Simulation summary

* O-covered Mo(110) (0.50 ML, threefold sites, 2×1), surface Mo atom (bonded to O and 10 Mo, and to N of the adsorbate; 1.2 Å below the adsorbate-free surface's top heavy atom; one of 2 alike) beside intact adsorbed N2O, coverage 0.89 per nm²: r²SCAN ΔSCF on r²SCAN+rVV10 geometries (remark: at best metastable, as a reacted form is lower) Mo 3d5/2 core-level binding energy (CLBE, Fermi-level reference, aligned to one measured peak) 228.05 eV, Mo 3d5/2 chemical shift referenced to the substrate's own Mo 3d5/2 line 0.16 eV, Mo 3d5/2 core-level shift excluding final-state screening, relative to the same line of the substrate 0.27 eV, final-state contribution to the Mo 3d5/2 core-level shift relative to the substrate peak -0.11 eV
* gaseous i-Si4H10, name: isotetrasilane: binary-encounter-Bethe (BEB) theory on Hartree-Fock orbitals with an ωB97M-V threshold (remark: not checked against measurements) total electron impact ionisation cross-section at 70 eV 16.9 Å², total electron impact ionisation cross-section at 100 eV 15.6 Å², total electron impact ionisation cross-section at 200 eV 11.4 Å², total electron impact ionisation cross-section at 500 eV 6.25 Å², total electron impact ionisation cross-section at 1000 eV 3.68 Å²
* amorphous InGaZnO4 of low density (5.24 g/cm³), Zn atom (bonded to 5 O at 2.01 to 2.18 Å), defect-free, quenched sample 6: r²SCAN (remark: such values missed their lab check; a learned potential made the glass) ⁶⁷Zn C_Q 17.0 MHz, η_Q 0.51
* bare ruthenium(0001), reaction [C6H6N]* + Ru(dmbd)(CO)3 → [C6H6N]Ru(dmbd)(CO)2* + CO (Ru(dmbd)(CO)3 = tricarbonyl(2,3-dimethylbutadiene)ruthenium) at a full inhibitor layer of aniline (bound by aniline → C6H6N* + ½ H2; 1.9 per nm²), 1.57 nm² cell, gas at 10 Pa: transition-state theory on rev-vdW-DF2//r²SCAN+rVV10 (remark: not checked against measurements; from a constrained structure, not a true saddle; the product can fall back, so it assumes a further step that takes 1 s; with estimated vibrations) log10 of the net turnover frequency in s⁻¹ at 150 °C, neglecting competing reactions -2.1, log10 of the net turnover frequency in s⁻¹ at 250 °C, neglecting competing reactions -2.3, log10 of the net turnover frequency in s⁻¹ at 350 °C, neglecting competing reactions -3.0
* the aqueous oxidation of the Ge-Si bond of Ge(SiH3)(OH)2-SiH3 (a cluster model of SiGe) by HO2⁻, 1 further explicit water, etchant at 1 mol/L, multistep oxidation: ωB97M-V/C-PCM//B3LYP-D4 (remark: this method missed its lab check; with so few waters the separated reactants lie too high, so the etchant seems too reactive) G_rel of the reactant complex (RC) at 25 °C, with the infinitely separated reactants set to zero -7.0 kJ mol⁻¹, relative Gibbs energy of TS1 (Si-O formation, 25 °C, separated reactants taken as zero) -2.7 kJ mol⁻¹, free energy of INT1 (bond still intact) relative to isolated reactants at 25 °C -39.1 kJ mol⁻¹, free-energy change at 25 °C from the separated reactants to the second intermediate (in which the bond is broken and the site left vacant) -56.2 kJ mol⁻¹, Gibbs energy of the third transition state relative to the separated reactants (Ge-O forms and O-O breaks, 25 °C) -12.0 kJ/mol, Gibbs energy ΔG of the post-reactive complex relative to the reactants at infinite separation (25 °C) -478.5 kJ mol⁻¹
* HfO2 in the polar orthorhombic Pca2₁ phase with Y on 6.25% of the cation sublattice, layered by filling adjacent cation planes ⊥ b in turn, and charge-compensating vacancies on 1.56% of O sites, stress-free, Hf30Y2O63 cell, uniform polarization reversal through the tetragonal structure: r²SCAN (remark: not checked against measurements) polarisation switching barrier 63.8 meV per formula unit, energy offset of the reversed-polarization state from the starting state, without dopant migration 7.4 meV per formula unit
* bare MgO (100) substrate, surface Mg atom (bonded to 5 O, and to Cl of the adsorbate; level with the adsorbate-free surface's top heavy atom; one of 4 alike) beside intact adsorbed HfCl4, coverage 0.71 per nm²: HSE06 ΔSCF on r²SCAN+rVV10 geometries (remark: its lab check passed, but had no case like this; its calibration, in a metal, may not carry over; a bond of the surface opens) Mg 2p3/2 core ionization energy (relative to the vacuum level of the surface with no adsorbate, calibrated using one experimental peak) 54.06 eV
* amorphous AlF3, reaction Al(NMe2)* + F* + Ga(NMe2)3(g) → Al(NMe2)2* + GaF(NMe2)2(g) at a top Al atom (originally bonded to 5 F), 1.39 nm² cell: HSE06-D3(BJ)//r²SCAN+rVV10 (remark: not checked against measurements; one site of one small amorphous model) reaction energy of the ligand's uptake -0.08 eV
* Si(100)-(2×1):Cl (one Cl on each dimer atom) with 6.8 Cl per nm² replaced by F, reaction Cl(surface) + 1/2 F2(g) → F(surface) + 1/2 Cl2(g), 1.18 nm² cell: HSE06//r²SCAN+rVV10 (remark: r2SCAN+rVV10 missed its lab check on metals) ΔE_r averaged over coverage from 0 to this value -2.12 eV
* Te-doped antipolar orthorhombic Pbca HfO2 with 12.5% of the cation sites occupied by Te, stress-free, one quasi-random Hf28Te4O64 cell: r²SCAN+rVV10 crystal volume per cation-sublattice site 33.65 Å^3
* aqueous cleavage of the Si-N bond of Si(NH2)2F-NHSiH3 (a cluster model of silicon nitride) by acetic acid, 3 further explicit waters, etchant at 1 mol/L, associative path: LC-ωPBE-D3(BJ)/SMD//B3LYP-D4 (remark: this method missed its lab check; probably overstates the barrier, as another protonated group would leave first; ωB97M-V's Si-N barriers are far below those from measured etch rates) overall free-energy barrier ΔG‡ (25 °C, largest climb from the reactants or any earlier minimum) 52.5 kJ mol⁻¹, per-bond log10 TST rate (rate in s⁻¹) for 1 M etchant at T = 25 °C 3.6
* a-In-Ga-O (cation ratio In:Ga = 1:2), O atom (neighbours Ga at 1.85 Å (which has 4 O), Ga at 1.98 Å (5 O), In at 2.13 Å (5 O); 3.13 Å from the defect) at an O vacancy (charge 0; the missing O was bonded to 4 In; nearest metals In at 1.9 Å, In at 2.1 Å, In at 2.2 Å, Ga at 3.3 Å and In at 3.6 Å): LAK on r²SCAN geometries (remark: such values missed their lab check; a learned potential made the glass) ¹⁷O NMR quadrupolar coupling parameter C_Q 3.22 MHz, η_Q 0.28
* amorphous In-Ga oxide (In:Ga = 1:1), O atom (bonded to 2 In and 1 Ga; 3.02 Å from the defect) at an O vacancy (charge +2; the missing O was bonded to 1 In and 2 Ga; nearest metals Ga at 1.7 Å, Ga at 1.8 Å, In at 2.1 Å, Ga at 3.0 Å and Ga at 3.2 Å): r²SCAN (remark: such values missed their lab check; a learned potential made the glass) ¹⁷O NMR quadrupolar coupling parameter C_Q 6.06 MHz, η_Q 0.30
* bare tungsten(110), reaction HfCp(OMe)3 → Hf(OMe)3* + C5H5* (HfCp(OMe)3 = (cyclopentadienyl)trimethoxohafnium), 1.13 nm² cell, gas at 10 Pa: transition-state theory on rev-vdW-DF2//r²SCAN+rVV10 (remark: this method missed its lab check on sticking probabilities; with estimated vibrations) log10 of the rate constant from the adsorbed state in s⁻¹ at 250 °C 0.8
* gas-phase reaction ZrMe2 → ZrMe + Me: r²SCAN-D4//PBE0-D3(BJ) (remark: not checked against measurements; a ground state's spin is unsure) BDE at 298 K 285.3 kJ mol⁻¹
* gaseous SiCl2(OtBu), name: (tert-butoxo)dichlorosilicon: ωB97M-V//ωB97X-D3(BJ) positive-ion energy change on relaxing from the neutral's geometry -1.39 eV, anion relaxation energy (E_relaxed − E_neutral geometry) -1.15 eV
* CH3CH2CH2 adsorbed on Ni(111): rev-vdW-DF2 nearest-neighbour C_ads–Ni_surf distance 2.09 Å, nearest-neighbour H_ads–Ni_surf distance 1.82 Å, r_max(C–C), adsorbate-internal bonds 1.53 Å, C–H bond length in the adsorbate 1.15 Å
* rutile TiO2, (101) film clamped to the lattice of WO2, space group P1, the ideal rutile cell's axes: GGA-PBEsol (remark: the same calculation in PBEsol on the r2SCAN+rVV10 structure missed its lab check) ion-clamped dielectric constant in the a direction 5.98, high-frequency relative permittivity ε_∞ in the b direction 6.24, high-frequency relative permittivity parallel to the c axis 8.13
* cubic iridium [Fm-3m], isolated 0.67 nm thick (111) slab, 3 atomic layers, 300 K, current along [1-21]: PBEsol on rescaled r²SCAN geometries (remark: not checked against measurements) G_ball/W 17.8 G₀/nm, area-normalized ballistic conductance 2.08 ×10¹⁵ S/m², ballistic conductance per unit area relative to bulk 1.03, conductivity relative to bulk at the same constant relaxation time 0.806
* bare TiN (100) substrate, Cl atom (bonded to Ti of the surface) of reacted ClF3 (split into Cl (on Ti) and 3 × F (on Ti)), coverage 0.86 per nm²: RPBE ΔSCF on r²SCAN+rVV10 geometries (remark: not checked against measurements; other products may be lower) Cl 2p3/2 BE shift from Cl with 3 bonded F neighbors in ClF3 vapor (WF of the adsorbate-free surface added) -11.92 eV
* gaseous [Sc(NEtMe)3]2: PBE0-D3(BJ) smallest Sc-N interatomic distance, central atom to ligand 1.997 Å, longest Sc–N coordination distance at the Sc center 2.217 Å, IAO charge on the central Sc 1.26 e, QTAIM atomic charge q(Sc) at the central atom 1.97 e, intramolecular distance between the two central atoms 3.188 Å
* SiHCl2 surface species on the silicon termination of C54-TiSi2(111) with N(CH3)2 preadsorbed at an areal density of 3.7 nm⁻², 1.36 nm² cell: r²SCAN+rVV10//rev-vdW-DF2 (remark: the same calculation in rev-vdW-DF2 missed its lab check on clean surfaces; the layer rearranges into a higher form than its reference, and a lower one may exist) formation energy w.r.t. HCl(g) + SiH4(g) + H2(g) -2.04 eV, ΔE_ads relative to the clean surface (positive = weaker adsorption) 0.26 eV
* α-cristobalite SiO2(101) surface with 4.9 single silanol groups per nm², Hf atom (in C8H12HfNO2; bonded to N, 2 O and 5 C, and to O of the surface) of the adsorbed product of the step O-Hf(C5H5)(NMe2)2* + HCOOH → O-Hf(C5H5)(NMe2)(O2CH)* + HNMe2 (earlier: HfCp(NMe2)3 binds at O-H and loses NMe2 as HNMe2), coverage 0.61 per nm²: PBEsol ΔSCF on r²SCAN+rVV10 geometries (remark: its lab check passed, but had no case like this; its calibration, in a metal, may not carry over; the product may have lower forms; less sure for a transition metal in a compound) Hf 4f7/2 core ionization energy (relative to the vacuum level of the surface with no adsorbate, calibrated using one experimental peak) 21.35 eV
* hydrolysis of the Ge–Si bond in the SiGe cluster model GeH(SiH3)(OH)-SiH3 by H2O in aqueous solution, 3 further explicit waters, in pure water, direct path with no adduct: DLPNO-CCSD(T)/CBS//B3LYP-D4 plus ωB97M-V/SMD solvation (remark: this method missed its lab check) G_rel of the reactant complex (RC) at 25 °C, with the infinitely separated reactants set to zero 15.6 kJ mol⁻¹, G(TS) − G(separated reactants) at 25 °C for forming Ge-O, breaking Ge-Si and transferring H 183.2 kJ mol⁻¹, Gibbs energy ΔG of the post-reactive complex relative to the reactants at infinite separation (25 °C) 3.0 kJ mol⁻¹
* the transition state in the aqueous cleavage of the Zr-N bond of ZrF3-NHZr(OH)3 (a cluster model of the oxidised surface of a nitride of Zr) by OH⁻, 3 further explicit waters, etchant at 1 mol/L, hydrolysis; at this point: Zr-N breaks: ωB97M-V/SMD//B3LYP-D4 Wiberg bond index (WBI) for the Zr-N bond to the departing group 0.04, IAO partial charge of the central Zr 1.84 e, q_IAO(leaving N) -1.00 e
* rutile tin dioxide [P42/mnm], nearest-neighbor F_O–Va_O pair, in its lowest form at each charge: HSE06 (remark: not checked against measurements) lowest principal value of the elastic dipole tensor for q = +1, E_F = E_VBM (positive = expansive) -3.8 eV, middle eigenvalue of the elastic dipole tensor, charge state +1, E_F at the valence band maximum (positive for lattice expansion) 0.1 eV, maximum principal elastic dipole, charge +1, E_F − E_VBM = 0 (positive for expansion) 10.9 eV
* monoclinic HfO2 [P21/c], Tc on Hf's site, net spin 0 μB at charge -3 and 1 μB at charge -4, in a metastable form at charge -3: HSE06 (remark: one charge is never the lowest (negative U); a lower electronic state was found) mass-weighted displacement ΔQ between charge states -3 and -4 3.07 amu^½ Å, largest atomic displacement between the -3 and -4 charge states 0.18 Å
* amorphous indium gallium zinc oxide with an atomic ratio of In:Ga:Zn = 3:1:1, Ga atom (bonded to 4 O; 2.92 Å from the defect) at interstitial H (charge -1; as a hydroxyl; nearest metals In at 2.7 Å, In at 2.8 Å, In at 2.9 Å, Ga at 2.9 Å and Zn at 3.1 Å): LAK on r²SCAN geometries (remark: such values missed their lab check; a learned potential made the glass; it may ionize in a larger cell; metals trap two of the electrons, and in HSE06 such forms are almost never as stable as charge +1; includes a lasting rearrangement of the glass) ⁷¹Ga quadrupolar coupling constant C_Q -11.2 MHz
* a-Al2O3 with an OH site density of 7.2 sites/nm², reaction C2H3O2* + H2O → AcOH + OH* at a full inhibitor layer of acetic acid (bound by AcOH + OH* → C2H3O2* + H2O; 5.4 per nm²), 1.11 nm² cell: optB88-vdW//r²SCAN+rVV10 (remark: r2SCAN+rVV10 missed its lab check on layers' densities and losses; a higher saddle may lie on the way; one patch of a glass that a learned potential made; the slab has a lower form; the top comes before the co-reactant splits) barrier height measured from the adsorbed state 1.35 eV, transition-state energy relative to the separated reactants 0.39 eV
* pseudomorphic Pt overlayer on Ta(100): r²SCAN+rVV10 (remark: this method missed its lab check on wetting) incremental formation energy per atom of layer 1 vs. unstrained bulk metal (negative values indicate wetting) -1.80 eV, ΔE per atom for adding monolayer 2 from unstrained bulk metal -0.11 eV, ΔE per atom for adding monolayer 3 from unstrained bulk metal 0.35 eV, areal energy cost of depositing the first monolayer from the bulk metal (negative if favorable) -2.65 J/m2, per-atom atomization energy of the first adsorbed monolayer, to free atoms and the bare substrate 7.91 eV, E_buried − E_overlayer per film atom, for the first monolayer under the top substrate layer 1.20 eV
* H⁺ + C2F2 + 2e⁻ channel in electron ionization of gaseous CHF=CF, parent molecule: 1,2-difluorovinyl radical: r²SCAN-D4//ωB97X-D3(BJ) (remark: not checked against measurements) thermochemical threshold at 0 K 16.61 eV
* cubic rhodium metal [Fm-3m], isolated 1.76 nm thick (111) slab, 8 atomic layers, with 8 H atoms/nm² adsorbed in an ordered layer on the top face: PBEsol on rescaled r²SCAN geometries (remark: functionals differ widely on its moments) highest atom-resolved magnetic moment 0.00 μ_B